Computed values

TiW₇ (P4/mmm), vanadium on the Ti site, 1 in 4 by r2SCAN → substitution energy 0.03 eV
MoTa₅W₄ (P4/mmm), Zr on the Ta site (site 3 of 3), 1 in 20 by r2SCAN → substitution energy 0.86 eV
AgLa₈Rh₅ (I-4), Cu on the Rh site (site 2 of 2), 1 in 10 by HSE06 (remark: doubtful: it includes the strain energy of another functional's geometry) → substitution energy 1.86 eV
Ge₂Hf₆Pt (P31m), Au on the Pt site, 1 in 6 by r2SCAN → substitution energy 1.41 eV
Chevrel-phase Mo₃Te₄, Br on the Te site (3-fold site), 1 in 16 by SevenNet-l3i5 (machine-learned potential) → substitution energy -0.59 eV
Mo₂Se₂Te₄W (P-6m2), Bi on the Te site (site 2 of 2), 1 in 16 by r2SCAN (remark: doubtful: it includes the strain energy of another functional's geometry) → substitution energy 1.44 eV
AlCo₂Si₂ (P-3m1), Cu on the Al site, 1 in 6 by LDA (remark: doubtful: it includes the strain energy of another functional's geometry) → substitution energy 1.36 eV
As₂CuU (P4/nmm), Li on the Cu site, 1 in 8 by MACE-MPA-0 (machine-learned potential) → substitution energy -0.72 eV
Mo₃S₅Se₃Ti (Cm), N on the Se site (site 2 of 3), 1 in 6 by rVV10 → substitution energy 1.23 eV
GaIn₃N₆Sc₂ (P3m1), Ge on the In site (site 1 of 3), 1 in 9 by LDA (remark: doubtful: it includes the strain energy of another functional's geometry) → substitution energy 0.81 eV
Fe₂Si₄Zr₃ (C2/m), Hf on the Zr site (13-fold site), 1 in 9 by r2SCAN → substitution energy 0.09 eV
C₂MoTa (P3), Zr on the Ta site (site 1 of 3), 1 in 9 by PET-MAD-S 1.6 (machine-learned potential) → substitution energy 0.33 eV
Rh₃S₈ (R-3), P on the S site (4-fold site), 1 in 24 by PBEsol → substitution energy -1.00 eV
AlIn₃Y₁₂ (P4/mmm), Tl on the In site (site 2 of 2), 1 in 6 by r2SCAN → substitution energy 0.39 eV
Al₅Co₂ (P6₃/mmc), Ge on the Al site (next to 10 Al and 3 Co), 1 in 20 by r2SCAN → substitution energy 0.85 eV
Ag₂Au₁₀Ca (P-1), Li on the Ag site, 1 in 4 by PET-MAD-S 1.6 (machine-learned potential) → substitution energy -1.12 eV
MgCu5 (F-43m), Zn substituting for Mg, 1 in 4 by r2SCAN → substitution energy 0.64 eV
Se₃Sn₂Sr (P-3m1), Cl on the Se site (next to 6 Sn), 1 in 12 by PBEsol → substitution energy 0.19 eV
MgSc2GeO6 (R3), Zr substituting for Sc (site 1 of 2), 1 in 14 by PET-OMat-S (machine-learned potential) → substitution energy -0.05 eV
RhSn₂ (I4/mcm), Si on the Rh site, 1 in 8 by MS1 (remark: doubtful: it includes the strain energy of another functional's geometry) → substitution energy 2.68 eV
rock-salt PbSe (Fm-3m), Br on the Se site, 1 in 16 by HSE06 (remark: doubtful: it includes the strain energy of another functional's geometry) → substitution energy 0.29 eV
Mg₂Pt₃Zr (P-3m1), In on the Mg site (site 3 of 3), 1 in 12 by PBEsol → substitution energy 0.48 eV
Al₄InP₃Sb₂ (R3m), Sn on the In site, 1 in 4 by r2SCAN → substitution energy 1.50 eV
Au₉PdPt₂ (P4/mmm), Cu on the Au site (site 2 of 4), 1 in 18 by PBEsol → substitution energy -0.14 eV
O₅PW (C2/c), N on the O site (site 3 of 3), 1 in 20 by HSE06 → substitution energy 2.20 eV
Al₅NiTi (P4/mmm), Ag on the Ni site, 1 in 4 by HSE06 → substitution energy 2.66 eV
Sc2Ir3Ga (P-3m1), Zn substituting for Ga, 1 in 6 by PBEsol → substitution energy 0.61 eV
Nb2Ga3Al3 (P-4m2), Ta substituting for Nb, 1 in 8 by PBEsol (remark: doubtful) → substitution energy 0.51 eV
rock-salt ScSe (Fm-3m), Nb on the Sc site, 1 in 16 by r2SCAN (remark: doubtful) → substitution energy 2.70 eV
MoO₂ (R3m), P on the O site (site 1 of 2), 1 in 24 by rev-vdW-DF2 → substitution energy 3.84 eV
CSi₆V₁₀ (P-31m), Nb on the vanadium site (site 3 of 3), 1 in 20 by vdW-DF2 (remark: doubtful: it includes the strain energy of another functional's geometry) → substitution energy -0.19 eV
K2AuBr4 (P4/mmm), Ca substituting for K, 1 in 8 by HSE06 → substitution energy -1.70 eV